Calculated properties

- InGaZnO₄ in a low-density amorphous state at 5.53 g/cm³, Zn atom (bonded to 5 O; 3.31 Å from the defect) at an O vacancy holding one H (charge +1; as H on metal; the missing O was bonded to 3 In and 1 Zn; nearest metals In at 1.8 Å, In at 2.5 Å, In at 2.8 Å, In at 2.9 Å and Zn at 3.0 Å): DFT (r2SCAN) (remark: such values missed their lab check; a learned potential made the glass) quadrupole coupling C_Q of ⁶⁷Zn 20.2 MHz, field-gradient asymmetry η 0.76